Task: estimate the DFT-PBEsol result for neutral calcium on the tungsten site (Ca(W)) (site 2 of 2) in tetragonal BaCaW2O8 in I-4, no. 82 (24 atoms per supercell).
Answer: mean radial displacement of the defect's first coordination shell (positive outward) 0.482 Å and displacement d_max of the most displaced host atom 1.007 Å

Q: What does DFT-PBE give for a neutral Hf vacancy in HfMoC in P3m1 (27-atom cell)?
A: The mean radial displacement of the defect's first coordination shell (positive outward) is 0.121 Å and the displacement d_max of the most displaced host atom is 0.124 Å.

Q: What does DFT-PBE give for neutral nickel on the silicon site (Ni(Si)) in cubic VNiSi in F-43m, no. 216 (24 atoms per supercell)?
A: The mean radial displacement of the defect's first coordination shell (positive outward) is 0.098 Å and the displacement d_max of the most displaced host atom is 0.098 Å.

Q: What does DFT-r2SCAN give for a neutral vacant sulfur site (Va(S)) in Zr2CS MAX phase (32 atoms per supercell)?
A: The mean radial displacement of the defect's first coordination shell (positive outward) is 0.006 Å and the displacement d_max of the most displaced host atom is 0.027 Å.

Q: What does DFT-PBE give for a neutral vacant oxygen site (Va(O)) (site 2 of 3) in orthorhombic Ta2O5 in Pbam, no. 55 (28 atoms per supercell)?
A: The mean radial displacement of the defect's first coordination shell (positive outward) is 0.821 Å and the displacement d_max of the most displaced host atom is 1.248 Å.

Q: What does DFT-PBEsol give for a neutral As vacancy in In4Sb3As in P-43m (32-atom cell)?
A: The mean radial displacement of the defect's first coordination shell (positive outward) is -0.335 Å and the displacement d_max of the most displaced host atom is 0.335 Å.

Q: What does DFT-PBEsol give for neutral germanium on the cobalt site (Ge(Co)) (4-fold site) in cubic Ti4Co7Ge6 in Im-3m, no. 229 (34 atoms per supercell)?
A: The mean radial displacement of the defect's first coordination shell (positive outward) is 0.154 Å and the displacement d_max of the most displaced host atom is 0.155 Å.

Q: What does DFT-PBE give for a neutral vacant lithium site (Va(Li)) (next to 3 Fe, 4 Li, 1 Mo and 5 P) in orthorhombic Li4MoFe3P4 in Amm2, no. 38 (24 atoms per supercell)?
A: The mean radial displacement of the defect's first coordination shell (positive outward) is -0.024 Å and the displacement d_max of the most displaced host atom is 0.109 Å.

Task: estimate the DFT (LDA) result for a neutral vacant palladium site (Va(Pd)) (site 1 of 2) in hexagonal Pd6ZnHg in P-6m2, no. 187 (24 atoms per supercell).
Answer: mean radial displacement of the defect's first coordination shell (positive outward) -0.033 Å and displacement d_max of the most displaced host atom 0.102 Å

Task: estimate the DFT-PBE result for a neutral vacant selenium site (Va(Se)) (site 3 of 3) in trigonal Cd2SeTe in P3m1, no. 156 (36 atoms per supercell).
Answer: mean radial displacement of the defect's first coordination shell (positive outward) 0.022 Å and displacement d_max of the most displaced host atom 0.859 Å

Q: What does DFT-PBEsol give for neutral tin on the zirconium site (Sn(Zr)) (next to 8 Zr) in cubic Zr3Sn in Fm-3m, no. 225 (32 atoms per supercell)?
A: The mean radial displacement of the defect's first coordination shell (positive outward) is -0.043 Å and the displacement d_max of the most displaced host atom is 0.137 Å.

Q: What does DFT-PBEsol give for a neutral Si vacancy (site 2 of 3) in SiSn in P3m1 (24-atom cell)?
A: The mean radial displacement of the defect's first coordination shell (positive outward) is -0.324 Å and the displacement d_max of the most displaced host atom is 0.539 Å.

Q: What does DFT-PBE give for a neutral vacant carbon site (Va(C)) (site 2 of 2) in rhombohedral Si3C2 in R-3m, no. 166 (40 atoms per supercell)?
A: The mean radial displacement of the defect's first coordination shell (positive outward) is -0.022 Å and the displacement d_max of the most displaced host atom is 0.187 Å.

Q: What does DFT-r2SCAN give for a neutral Ga vacancy (site 5 of 6) in Ga6Al2P7As in P3m1 (48-atom cell)?
A: The mean radial displacement of the defect's first coordination shell (positive outward) is -0.157 Å and the displacement d_max of the most displaced host atom is 0.314 Å.

Task: estimate the DFT-r2SCAN result for neutral lithium on the sulfur site (Li(S)) (site 1 of 2) in orthorhombic LiGaS2 in Pna21, no. 33 (32 atoms per supercell).
Answer: mean radial displacement of the defect's first coordination shell (positive outward) 0.359 Å and displacement d_max of the most displaced host atom 2.237 Å

Task: estimate the DFT-PBE result for neutral niobium on the silicon site (Nb(Si)) in rhombohedral NbSiC2 in R3m, no. 160 (28 atoms per supercell).
Answer: mean radial displacement of the defect's first coordination shell (positive outward) 0.143 Å and displacement d_max of the most displaced host atom 0.185 Å

Task: estimate the DFT-PBEsol result for a neutral vacant selenium site (Va(Se)) (site 4 of 4) in monoclinic Cd3SSe2 in Cm, no. 8 (24 atoms per supercell).
Answer: mean radial displacement of the defect's first coordination shell (positive outward) -0.246 Å and displacement d_max of the most displaced host atom 0.874 Å

Task: estimate the DFT (LDA) result for a neutral vacant indium site (Va(In)) (site 2 of 3) in rhombohedral In3AlO6 in R3, no. 146 (40 atoms per supercell).
Answer: mean radial displacement of the defect's first coordination shell (positive outward) 0.162 Å and displacement d_max of the most displaced host atom 0.339 Å

Q: What does DFT-PBE give for a neutral vacant indium site (Va(In)) (next to 2 N and 2 P) in orthorhombic In3AlNP3 in Amm2, no. 38 (32 atoms per supercell)?
A: The mean radial displacement of the defect's first coordination shell (positive outward) is 0.223 Å and the displacement d_max of the most displaced host atom is 0.589 Å.

Task: estimate the DFT-PBEsol result for a neutral vacant gallium site (Va(Ga)) in CuPt-ordered InGaSb2 in R3m, no. 160 (28 atoms per supercell).
Answer: mean radial displacement of the defect's first coordination shell (positive outward) -0.346 Å and displacement d_max of the most displaced host atom 0.643 Å

Q: What does DFT-PBE give for a neutral vacant gallium site (Va(Ga)) (6-fold site) in monoclinic ScGaO3 in Cm, no. 8 (30 atoms per supercell)?
A: The mean radial displacement of the defect's first coordination shell (positive outward) is 0.361 Å and the displacement d_max of the most displaced host atom is 0.682 Å.

Task: estimate the DFT-PBEsol result for a neutral vacant gallium site (Va(Ga)) in trigonal Cu2GaInO4 in P-3m1, no. 164 (32 atoms per supercell).
Answer: mean radial displacement of the defect's first coordination shell (positive outward) 0.199 Å and displacement d_max of the most displaced host atom 0.231 Å

Task: estimate the DFT-PBEsol result for a neutral vacant hafnium site (Va(Hf)) (site 3 of 3) in monoclinic HfTi in Cm, no. 8 (36 atoms per supercell).
Answer: mean radial displacement of the defect's first coordination shell (positive outward) -0.039 Å and displacement d_max of the most displaced host atom 0.342 Å

Task: estimate the DFT-PBE result for a neutral Ti vacancy (next to 8 Al and 4 Co) in Ti2Co3Al3 in P-4m2 (32-atom cell).
Answer: mean radial displacement of the defect's first coordination shell (positive outward) -0.063 Å and displacement d_max of the most displaced host atom 0.241 Å

Task: estimate the DFT-PBEsol result for a neutral vacant tellurium site (Va(Te)) in trigonal Sn3SeTe2 in P-3m1, no. 164 (24 atoms per supercell).
Answer: mean radial displacement of the defect's first coordination shell (positive outward) -0.143 Å and displacement d_max of the most displaced host atom 0.389 Å

Q: What does DFT-PBE give for a neutral vacant nitrogen site (Va(N)) (next to 3 Ge) in rhombohedral Sn3Ge3N8 in R3, no. 146 (28 atoms per supercell)?
A: The mean radial displacement of the defect's first coordination shell (positive outward) is 0.054 Å and the displacement d_max of the most displaced host atom is 0.222 Å.

Q: What does DFT-PBE give for a neutral vacant hafnium site (Va(Hf)) in rhombohedral HfZrC2 in R-3m, no. 166 (32-atom supercell under +1% (0001) biaxial strain ({111} of the parent cubic lattice))?
A: The mean radial displacement of the defect's first coordination shell (positive outward) is 0.100 Å and the displacement d_max of the most displaced host atom is 0.103 Å.

Q: What does DFT-PBEsol give for neutral cesium on the thallium site (Cs(Tl)) in tetragonal CsTlClI in P4mm, no. 99 (32 atoms per supercell)?
A: The mean radial displacement of the defect's first coordination shell (positive outward) is 0.314 Å and the displacement d_max of the most displaced host atom is 0.314 Å.

Task: estimate the rev-vdW-DF2 result for a neutral W vacancy in WMoTe4 in P-6m2 (24-atom cell).
Answer: mean radial displacement of the defect's first coordination shell (positive outward) -0.079 Å and displacement d_max of the most displaced host atom 0.129 Å

Q: What does DFT-PBE give for a neutral vacancy (Va(Te)) in Te-I (27 atoms per supercell)?
A: The mean radial displacement of the defect's first coordination shell (positive outward) is -0.331 Å and the displacement d_max of the most displaced host atom is 0.389 Å.

Q: What does DFT-PBE give for a neutral O vacancy (next to 1 Re and 1 W) in WReO6 in P4/mmm (32-atom cell)?
A: The mean radial displacement of the defect's first coordination shell (positive outward) is 0.174 Å and the displacement d_max of the most displaced host atom is 0.197 Å.

Q: What does PBE+D3(BJ) give for neutral sulfur on the molybdenum site (S(Mo)) in trigonal TaMoS4 in P-3m1, no. 164 (36 atoms per supercell)?
A: The mean radial displacement of the defect's first coordination shell (positive outward) is 0.091 Å and the displacement d_max of the most displaced host atom is 0.161 Å.